DFT results

We ran G0W0 from r2SCAN + r2SCAN+rVV10 relaxation energies on substitutional palladium on the molybdenum site in molybdenite (MoS₂) in P6₃/mmc, No. 194 (remark: less sure for a partly filled d or f shell; a charge may not be stable; a lower state may be missing; a doubtful quasiparticle; not converged with the cell's size; not checked against measurements) and found that its (-/2-) thermodynamic transition level above the valence band edge is 1.40 eV.
We ran rev-vdW-DF2 on the reaction RuCl2(CO)2* → RuCl2(CO)* + CO* on Ru(0001) precovered with 4.9 I per nm² (1.02 nm² cell) (remark: the barrier may be too low, as DFT didn't follow the whole path) and found that its Ru-C bond length in the transition state (breaking bond) is 2.91 Å, its modulus of the imaginary harmonic frequency of the transition structure on a rigid slab is 156 cm⁻¹, its q_Bader(ads) at the TS is -0.97 e and its ZPE(TS) − ZPE(reactant state) is -0.05 eV.
When the splitting of the silicon model compound Si(OH)F₂-SiH₃ at the Si-Si bond by the F⁻ anion in water (3 additional explicit water molecules, 1 M etchant, associative mechanism) is calculated with ωB97M-V/C-PCM//B3LYP-D4 (remark: this method missed its lab check), the complexation free energy at 25 °C (reactant complex minus separated reactants) is 10.1 kJ/mol, the Gibbs energy change from the separated reactants to the first intermediate (adduct) at 25 °C is -14.1 kJ/mol, the Gibbs free energy of TS2 (Si–Si bond cleavage) relative to the separated reactants at 25 °C is 52.4 kJ/mol, the Gibbs free energy of the second intermediate (bond cleaved, new group on the central atom) relative to the separated reactants at 25 °C is 35.5 kJ/mol, the ΔG(separated reactants → TS3) at 25 °C with 2 H transfers in TS3 is 35.8 kJ/mol and the Gibbs free energy of the product complex relative to the separated reactants at 25 °C is -128.8 kJ/mol.
We ran DFT-PBEsol on Al1 Au2 Hf3 in Fd-3m, No. 227 (geometry optimized at the r²SCAN level) and found that its ballistic conductance per unit area across the (001) plane is 0.247 ×10¹⁵ S/m², its ballistic conductance per unit area across the (110) plane is 0.243 ×10¹⁵ S/m² and its ballistic conductance per unit area across the (111) plane is 0.245 ×10¹⁵ S/m².
When a freestanding HfO₂ membrane with (112) faces and 8 cation layers, derived from the tetragonal P42/nmc polymorph (indexed with a = 3.6 Å, b = 3.6 Å, c = 5.2 Å, 3 × (O → NH) per 36 Å² on each surface) is calculated with r2SCAN+rVV10 (remark: not checked against measurements), the longitudinal surface stress along the 5.04 Å edge of the surface cell (negative if compressive) is -3.67 N/m, the diagonal component of the surface stress tensor perpendicular to the 5.04 Å lattice vector (tension taken as positive) is 8.58 N/m and the absolute in-plane shear surface stress parallel to the 5.04 Å cell edge is 0.02 N/m.
When a freestanding ZrO₂ thin film with (111) surfaces and 4 cation layers derived from the cubic P-43m structure (clean surface, symmetry-constrained) is calculated with HSE06 on r2SCAN+rVV10 geometries (remark: not checked against measurements; keeps its phase only while its symmetry is held; the k-mesh can miss a band edge), the EA (bulk band edge, higher-vacuum-level surface) is 2.55 eV and the electron affinity measured from the bulk E_C to the lower of the two surface vacuum levels is 2.49 eV.
We ran rev-vdW-DF2 on an 8-layer stack of MoSe2 in AbA BcB CaC AbA BcB CaC AbA BcB stacking (sites lettered from the bottom, anions in capitals) (remark: not checked against measurements) and found that its separation of the closest atomic planes of layers 1 and 2 (numbered bottom to top) is 3.151 Å, its separation of the closest atomic planes of layers 2 and 3 (numbered bottom to top) is 3.154 Å, its separation of the closest atomic planes of layers 3 and 4 (numbered bottom to top) is 3.155 Å, its separation of the closest atomic planes of layers 4 and 5 (numbered bottom to top) is 3.155 Å, its separation of the closest atomic planes of layers 5 and 6 (numbered bottom to top) is 3.155 Å and its separation of the closest atomic planes of layers 6 and 7 (numbered bottom to top) is 3.153 Å.
When the gas-phase ion-pair formation e⁻ + InHFCl → InFCl⁺ + H⁻ + e⁻ is calculated with PBE0-D3(BJ)//ωB97X-D3(BJ) (remark: not checked against measurements), the thermodynamic threshold (T = 0 K) is 10.70 eV.